Simulation summary

compound  system  theory  remark  Ga 1s BE shift (initial state only) vs. mean Ga BE of the defect-free film [eV]  Ga 1s BE shift (initial state only, same atom, defective minus pristine) [eV]
amorphous Ga2O3  Ga atom (bonded to 5 O; 2.71 Å from the defect) at an O vacancy holding two H (charge +2; as one H on metal and a hydroxyl; the missing O was bonded to 3 Ga; nearest metals Ga at 1.9 Å, Ga at 2.3 Å, Ga at 2.5 Å, Ga at 2.7 Å and Ga at 2.9 Å)  DFT-r2SCAN  not checked against measurements; a learned potential made the glass; without the cell's charged background, about 0.2 eV higher per unit of positive charge; with the core hole its sign may differ  0.44  0.45